{"formula": "hexagonal FeInO3", "sg": "P6_3/mmc, hexagonal", "xc": "r²SCAN+U", "total magnetic moment per atom [Bohr magnetons per atom]": 0.00}